Simulation summary

KMnO4 (space group Pnma), treated as non-magnetic by r2SCAN → density 2.85 g/cm³, cohesive energy 4.13 eV/atom [expt.: KMnO4 (Pnma): density 2.7 g/cm³ (given as specific gravity), cohesive energy 2203.8 kJ/mol (enthalpy of atomisation at 298.15 K)]
As2Be3Na3Si (space group P-6m2) by r2SCAN → net moment 0.04 μB per atom
CdGeSe4Sr (space group Ama2) by HSE06 → calculated band gap 2.41 eV [expt.: band gap 1.9 eV (orthorhombic)]
Ga3VZn3 (space group R-3m) by r2SCAN → density 6.96 g/cm³, energy above competing phases 8 meV/atom, cohesive energy 2.64 eV/atom, states at Fermi level 0.25 per eV per atom
H2Sr (space group P6/mmm) by HSEsol → density 4.02 g/cm³, energy above competing phases 401 meV/atom [expt.: H2Sr (distorted PbCl2 type, Pnma): density 3.27 g/cm³]
Mg3NP (space group Pm-3m) by r²SCAN+rVV10 → net moment 0.00 μB per atom
Ba2PCl (space group R-3m) by PBE → density 3.94 g/cm³, energy above competing phases -58 meV/atom, cohesive energy 3.89 eV/atom [expt.: density 4.01 g/cm³ (anti-α-NaFeO2 type)]
USbSe (space group P4/nmm) by PBE → density 9.63 g/cm³, energy above competing phases -61 meV/atom, cohesive energy 4.67 eV/atom, states at Fermi level 1.41 per eV per atom
B2LiNi2Zn (space group P6_222) by r2SCAN → density 5.82 g/cm³, cohesive energy 4.39 eV/atom, states at Fermi level 0.305 per eV per atom
LaO4RuSr (space group I4mm) by r2SCAN (remark: the magnetic order is undecided) → largest atomic moment 0.59 μB, magnetisation 0.12 T, size of the spin polarisation at Fermi level 98 %, lead of parallel spins over the best other order 1 meV per magnetic atom
GaPtZn (space group F-43m) by PBEsol, Reuss's bound at 300 K → Reuss bulk modulus at 300 K by PBEsol 123.4 GPa
NaSn2Tl (space group C222_1) by r2SCAN → volume 31.4 Å³ per atom